{"formula": "clean amorphous HfO2 after replacing O with 2 Cl at 7.5 nm⁻²", "case": "recoil ejection of HfCl3 from the surface, HfCl3 recoiling as a unit along the outward normal, bound to the surface by 3 Hf–Cl bonds, its Hf initially 1.39 Å below the uppermost atom, 1.19 nm² supercell at 0 K", "xc": "r²SCAN molecular dynamics", "remark": "not checked against measurements; it probably comes clear as an ion, and the cost of making it neutral is counted; it passes close to another atom; a learned potential made the glass; the threshold for a recoil of one of its atoms alone could be quite different", "threshold recoil energy (at which the Hf leaves as HfCl4) [eV]": 4.38}
{"formula": "non-crystalline InGaZnO4 with OH, in reconstructed form", "case": "recoil ejection of OH from the surface, OH recoiling as a unit along the outward normal, bound to the surface by 2 O–Zn bonds, its O initially 0.61 Å below the uppermost atom, 1.16 nm² supercell at 0 K", "xc": "r²SCAN molecular dynamics", "remark": "not checked against measurements; a learned potential made the glass; the threshold for a recoil of one of its atoms alone could be quite different", "threshold recoil energy [eV]": 5.20, "ratio of the threshold recoil energy to the frozen-atom removal energy": 1.06}